First-principles data

Formula	Space group	System	Method	Remark	Result
SiH2I2 on unpassivated GaAs(110)	-	coverage 0.74 per nm², reacted: split into SiH2I (on As) and I (on Ga), 1 I-Si bond opened	HSE06-D3//r2SCAN+rVV10	the same calculation in r2SCAN+rVV10 missed its lab check; other products may be lower	reactive adsorption energy from the gas (negative if exothermic) -2.17 eV
Zr impurity at the fcc Cu Σ9[1-10](111)/(-1-15) asymmetric tilt grain boundary	-	one solute atom per 1.00 nm²	DFT (PBEsol)	the same calculation in r2SCAN missed its lab check	segregation energy at the preferred site with respect to the substitutional position in bulk Cu (negative = exothermic) -0.81 eV
Si dangling bond (backed by three C) with P in place of the Si near the interface of nitrided SiO2 on the polar faces of 4H-SiC	-	0.7 Å into the 4H-SiC from interface 1, the Si face, (0001), of 4H-SiC against nitrided SiO2	r2SCAN meta-GGA	one site in one model; the same calculation in HSE06 missed its lab check	defect level (+1/0) above EV of 4H-SiC 0.36 eV
Ag on Zr's site in amorphous Ru50Zr50	-	mean over sites	r2SCAN meta-GGA	this method missed its lab check; a learned potential made the glass; some hops end in hardly any well; only 1 site gave a value; sites were chosen for an easy hop of the host's atom	Ea(vacancy hop) − Ea(Zr self-hop), from barrier difference minus vacancy binding -0.01 eV
monoclinic HfO2	P21/c	Y on Hf's site next to interstitial H, charge -1, spin 1/2, about C1 symmetry, nucleus: Hf with 7 O at 2.05 to 2.23 Å, 3.34 Å from the atom with the most spin	r2SCAN on HSE06 geometries	this charge is never the stable one	site spin magnetisation (Voronoi-cell integration) 0.035 electrons
Si3H8* → SiH3SiH2* + SiH3* step on a mixed Co/Si-terminated CoSi(100) slab carrying 1.3 co-adsorbed iPr-amd per nm²	-	1.56 nm² cell, iPr-amd: N,N'-diisopropylacetamidinate	r2SCAN+rVV10//rev-vdW-DF2	the same calculation in rev-vdW-DF2 missed its lab check on clean surfaces' barriers; the slab's lower magnetic state isn't used	reverse activation energy relative to the separately adsorbed products 1.42 eV; ETS − E(gas-phase reactant) -3.25 eV
aqueous Sn-O scission with HF as the etching species (Sn(OH)3-OSn(OH)3 cluster for SnO2)	-	6 further explicit waters, etchant at 1 mol/L, a path on which the metal first binds the new group	LC-ωPBE-D3(BJ)/SMD//B3LYP-D4	this method missed its lab check; the vibrations don't confirm a saddle; the metal has fewer neighbors than in many solids, so may react far more easily than its film; the metal may hold too few waters; ωB97M-V's barriers on metals are below measured ones; forms with a further bridge, which can be much lower, were left out	Gibbs free energy barrier at 25 °C (largest rise from the reactants or any preceding minimum) 55.1 kJ/mol; log10 of the reaction rate per bond in 1/s from the Eyring equation at 25 °C with 1 M etchant 3.1
O2 interstitial in amorphous Ga-Zn oxide with a cation ratio of Ga:Zn = 2:1	-	mean over sites beside voids	r2SCAN + transition-state theory	a learned potential made the glass; not checked against measurements; it may sooner change its charge at most sites; a lower hop is often missed; one hop doesn't show how mobile it is	log10 rate of the lowest-barrier O2 diffusion hop, in s⁻¹, charge state 0, T = 100 °C -7.7; log10 rate of the lowest-barrier O2 diffusion hop, in s⁻¹, charge state 0, T = 250 °C -2.2; log10 rate of the lowest-barrier O2 diffusion hop, in s⁻¹, charge state 0, T = 400 °C 0.9
isolated Si adatom on Al(111)	-	-	DFT (PBEsol)	the same calculation in r2SCAN+rVV10 missed its lab check on barriers	Ea for hopping along the fast-diffusion direction 0.035 eV
amorphous InGaZnO4 of low density (4.75 g/cm³)	-	O atom (bonded to 1 In, 1 Ga and 1 Zn; to 1 In, 1 Ga and 2 Zn without the defect; 2.11 Å from the defect) at an O vacancy (charge +2; the missing O was bonded to 2 Ga and 2 Zn; nearest metals Ga at 1.7 Å, Zn at 2.1 Å, Ga at 2.5 Å, Zn at 2.7 Å and Ga at 3.1 Å)	HSE06 on r2SCAN geometries	such values missed their lab check; a learned potential made the glass; includes a lasting rearrangement of the glass; the sign means little, as η is near 1	¹⁷O QCC (C_Q) -4.11 MHz
cubic metallic rhodium (Rh)	Fm-3m, #225	Be diffusion via vacancies, on Rh's site, paired with a vacancy of Rh	r2SCAN meta-GGA	-	net Bader charge of the Be atom in the transition state 1.55 e; magnetic moment of Be at the transition state 0 μ_B; defect relaxation volume in the saddle-point configuration -7.0 Å3; shortest Be-Rh interatomic distance at the saddle point 2.24 Å
N2O* → N2* + O*, Ru(0001), 1.9 chd nm⁻² precoverage	-	1.59 nm² cell, chd: 1,3-cyclohexadiene	harmonic transition-state theory on rev-vdW-DF2	this method missed its lab check on clean surfaces' barriers	200 °C forward rate constant, log10(k/s⁻¹) 11.2; 300 °C forward rate constant, log10(k/s⁻¹) 11.5; 400 °C forward rate constant, log10(k/s⁻¹) 11.8; common logarithm of the rate constant of the back reaction in s⁻¹ per site, at 300 °C and unit coverages -12.0; log10(sr) at 300 °C, with sr the reactive sticking coefficient without blocking by the layer 0.0
amorphous SiO2 with a surface OH density of 4.1 nm⁻²	-	band of the O-H stretch of weakly hydrogen-bonded OH bonded to Si (one mode per cell) at the reacting site before the step O-H* + O-Ru(EtCp)* → (O)2Ru* + EtCpH (earlier: Ru(EtCp)(dmpd) binds at O-H and loses dmpd as Hdmpd; dmpd = 2,4-dimethylpentadienyl), 1.5 nm² cell	r2SCAN+rVV10	one small patch, and a learned potential made the glass	average length of the stretching bonds 0.966 Å; Cartesian IFC between the bonded atoms in the bond direction 47.5 eV/Å²; HB length (H...O) 2.28 Å
a-InGaO (In:Ga = 3:1)	-	metal atom (of those within 4 Å) whose 1s level changes most at interstitial H (charge +1)	HSE06 ΔSCF on r2SCAN geometries	not checked against measurements; a learned potential made the glass; some sites include a lasting rearrangement of the glass	1σ scatter in ΔEB(In 3d) over 25 sites where the atom is In 0.32 eV
amorphous In-Zn oxide (In:Zn = 1:2)	-	O atom (neighbours Zn at 1.98 Å (which has 4 O), In at 2.18 Å (5 O), In at 2.23 Å (6 O), Zn at 2.24 Å (3 O); 3.2 Å from the defect) at an O vacancy (charge 0; the missing O was bonded to 3 Zn; nearest metals Zn at 1.5 Å, Zn at 1.7 Å, Zn at 1.7 Å, Zn at 2.9 Å and Zn at 3.2 Å), 1 eV broadening, energy scale calibrated to ZnO's measured peak	r2SCAN with a full core hole	such values missed their lab check; a learned potential made the glass	oxygen K-edge photoabsorption onset (defined by σ reaching 0.25 Mb) 531.50 eV; centre of gravity of the oxygen K-edge X-ray absorption spectrum over 528–548 eV 538.15 eV; 1st peak energy in O K-XANES (of 2 peaks) 533.1 eV; position of the 2nd of 2 oxygen K-edge absorption peaks 546.2 eV
the fifth transition state in the aqueous cleavage of the Si-N bond of Si(NH2)2F-N(SiH3)2 (a cluster model of silicon nitride) by H3PO4 with H3O⁺	-	3 further explicit waters, etchant at 1 mol/L, its parts already together, associative path; at this point: 2 H transfers	B3LYP-D4/C-PCM	-	Si–N distance to the leaving group 1.862 Å; magnitude of the unstable-mode frequency 388 cm^-1
hexagonal cobalt metal (Co)	P6_3/mmc, #194	under a constant hydrostatic pressure of 8 GPa, in shear on (0001) along [1-100], other stresses relaxed, stress and strain counted from the hydrostatic state	DFT (PBEsol)	-	smallest cobalt–cobalt separation at maximum stress between atoms that were neighbours at zero strain 2.35 Å; max. Co-Co interatomic distance at max. stress (zero-strain neighbor list) 2.59 Å
tetragonal Ru2Al3	I4/mmm, #139	Mo diffusion via vacancies, on Ru's site, paired with a vacancy of Ru	r2SCAN meta-GGA	not checked against measurements; an upper bound; activation energies built on it missed their lab check	in-plane migration barrier, (001) plane 3.17 eV; upper bound on the 3D migration barrier 7.51 eV; highest saddle-point energy for solute jumps, relative to the most stable solute–vacancy pair 2.44 eV
gaseous Ru(Me-amd)2	-	name: bis(N,N'-dimethylacetamidinato)ruthenium	G0W0@ωB97X-D3(BJ)//ωB97X-D3(BJ)	not checked against measurements	electron binding energy of occupied level 13, numbered downward from the highest with degenerate levels taken together 10.6 eV; electron binding energy of occupied level 14, numbered downward from the highest with degenerate levels taken together 10.8 eV; electron binding energy of occupied level 15, numbered downward from the highest with degenerate levels taken together 11.3 eV; electron binding energy of occupied level 16, numbered downward from the highest with degenerate levels taken together 11.6 eV; electron binding energy of occupied level 17, numbered downward from the highest with degenerate levels taken together 11.8 eV; electron binding energy of occupied level 18, numbered downward from the highest with degenerate levels taken together 12.0 eV
β-Si3N4(0001) surface with 6.0 NH2/nm² and 6.0 NH/nm²	-	reaction N-H* + HfI4 → N-HfI3* + HI (first ligand exchange), 1.50 nm² cell	transition-state theory on ωB97M-V//r2SCAN+rVV10	r2SCAN+rVV10 missed its lab check on barriers; a lower path may exist; the products lie above the transition state	log10 k (s⁻¹) for barrier crossing from the adsorbed state, 100 °C 5.0; log10 k (s⁻¹) for barrier crossing from the adsorbed state, 200 °C 6.5; log10 k (s⁻¹) for barrier crossing from the adsorbed state, 300 °C 7.5; log10 k (s⁻¹) for barrier crossing from the adsorbed state, 400 °C 8.2
C-type yttrium(III) oxide	-	interstitial Ti diffusion, path: the lowest for long-range travel, charge +2	DFT (PBEsol)	not checked against measurements	migration barrier 2.07 eV; migration volume ΔVm = ∂Em/∂P 4.0 Å3
freestanding (011)-oriented Hf0.5Zr0.5O2 thin film 8 cation layers thick, cut from the ferroelectric orthorhombic Pca2_1 phase	-	polar axis c, Hf and Zr in alternate planes, 1×2 cell, with 3 × (OH⁻ added on the positive face and H⁺ added on the negative face) per 75 Å² cell	r2SCAN+rVV10	not checked against measurements; it may have no barrier to the lower form; only metastable	ECN of cation layer 1 from the P+ surface 5.4; ECN of cation layer 2 from the P+ surface 6.8; ECN of cation layer 3 from the P+ surface 6.7; ECN of cation layer 5 from the P+ surface 7.0; ECN of cation layer 6 from the P+ surface 6.7
pristine AlN (10-10) facet	-	C atom (bonded to H and 2 C, and to Al of the surface; one of 2 alike) of adsorbed HfCp(NMe2)3 (with a ligand detached from its metal), coverage 0.59 per nm²	r2SCAN ΔSCF on r2SCAN+rVV10 geometries	not checked against measurements; partly dissociated, with a bond stretched by over 18%; at best metastable, as a reacted form is lower	BE(C 1s) − BE(C 1s of C bonded to H, 2 C and Hf in gaseous HfCp(NMe2)3) -0.50 eV; initial-state part of the C 1s shift (relative to C bonded to H, 2 C and Hf in gaseous HfCp(NMe2)3) 0.71 eV; final-state shift ΔEf of the C 1s level relative to C bonded to H, 2 C and Hf in gaseous (C5H5)Hf(NMe2)3 -1.21 eV
F on O's site in amorphous In-Ga-Zn oxide (In:Ga:Zn = 1:1:2)	-	at an O site originally bonded to Ga at 1.84 Å, Ga at 1.88 Å, Zn at 1.97 Å, Fermi level at the conduction band minimum, against ½F2 and ½O2	HSE06 (relaxed in HSE06)	a learned potential made the glass; not checked against measurements; one site in one model; includes a lasting rearrangement of the glass	E_form, charge state +1 -0.70 eV